First-principles data

PBE run on Ta2N3 (space group Pnma) finished: calculated E_gap = 0.00 eV
scattering in proportion to the density of states in r²SCAN run on CsSn (space group C2/c), temperature: 300, doping: 20 finished: thermoelectric power for 10²⁰ electrons/cm³ at 300 K assuming a relaxation time inversely proportional to the density of states = -47 uV/K, p-type Seebeck coefficient S (10²⁰ cm⁻³, 300 K, DOS-proportional scattering) = 211 uV/K
PBE run on ScTiN2 (scandium titanium nitride) (space group No. 141) finished: mean atomic volume = 10.4 Å³/atom
r²SCAN+rVV10 run on Y2PdSb2 (yttrium palladium antimonide) (space group No. 186) finished: enthalpy of formation = -1.26 eV per atom
r2SCAN run on Ce-Fe-Ni compound CeFe8Ni4 (space group No. 12) finished: enthalpy of formation = -0.08 eV per atom
r²SCAN+U run on Na2MnRuO4 (space group P2/m) finished: crystallographic density Dx = 4.98 g/cm^3, energy relative to competing phases = 30 meV per atom
PBE run on W-Mo-Al compound W3MoAl4 (space group No. 99) finished: crystallographic density Dx = 10.08 g/cm^3, energy relative to competing phases = 65 meV per atom, E_coh per atom = 5.78 eV per atom, DOS at the Fermi level = 0.45 per eV per atom
r²SCAN+rVV10 run on Ag2Se (silver selenide) (space group No. 62) finished: enthalpy of formation = -0.11 eV per atom; vs measured: Ag2Se (P212121): formation enthalpy -9 kcal/mol (298 K)
PBE run on Na4AuB3O6 (space group No. 229) finished: crystallographic density Dx = 2.61 g/cm^3, energy relative to competing phases = 506 meV per atom, E_coh per atom = 4.68 eV per atom
HSE06 run on MgTaO2N (space group Cc) finished: enthalpy of formation = -2.26 eV per atom
PBE run on MgNiP (magnesium nickel phosphide) (space group No. 62) finished: crystallographic density Dx = 4.59 g/cm^3, E_coh per atom = 3.86 eV per atom, DOS at the Fermi level = 0.48 per eV per atom
r2SCAN run on Cs2NbF6 (cesium niobium fluoride) (space group No. 12) (remark: the magnetic order is undecided) finished: highest magnetic moment on any atom = 0.47 μB, magnetization = 0.07 T, energy of the lowest non-ferromagnetic order relative to the ferromagnetic state = 0.0 meV per magnetic atom